First-principles data

cubic BN, Pt_B center / r2SCAN with HSE06 band edges / zero phonon line (hole capture at charge -1): 3.80 eV / relaxation energy (hole capture at charge -1): 0.52 eV / mean phonon energy (hole capture at charge -1): 113 meV / lower bound on the Huang Rhys factor (hole capture at charge -1): 4.6 / classical barrier to nonradiative capture (hole capture at charge -1): 5.11 eV / emission width at 300 K (hole capture at charge -1): 0.58 eV
Al2MgO4 spinel (Fd-3m), Si_i center / DD-RSH-CAM (remark: a lower state may be missing; this method missed its lab check on levels) / zero phonon line (hole capture at charge -1): 7.31 eV / relaxation energy (hole capture at charge -1): 1.27 eV / mean phonon energy (hole capture at charge -1): 80 meV / lower bound on the Huang Rhys factor (hole capture at charge -1): 15.9 / classical barrier to nonradiative capture (hole capture at charge -1): 7.16 eV / emission peak if radiative (hole capture at charge -1): 6.04 eV
AlGa7As8 (F-43m), Zr_Al center, chemically ordered alloy / DD-RSH-CAM (remark: this method missed its lab check on levels) / zero phonon line (hole capture at charge 0): 1.15 eV / relaxation energy (hole capture at charge 0): 0.09 eV / emission peak if radiative (hole capture at charge 0): 1.07 eV / emission width at 300 K (hole capture at charge 0): 0.16 eV
Al7BN8 (Cm), Pd on Al's site, an ordered alloy, on the 4b site with 4 N neighbours at a mean 1.90 Å / DD-RSH-CAM / zero phonon line (electron capture at charge 0): 3.31 eV / relaxation energy (electron capture at charge 0): 0.79 eV / mean phonon energy (electron capture at charge 0): 82 meV / lower bound on the Huang Rhys factor (electron capture at charge 0): 9.5 / classical barrier to nonradiative capture (electron capture at charge 0): 2.02 eV / emission peak if radiative (electron capture at charge 0): 2.52 eV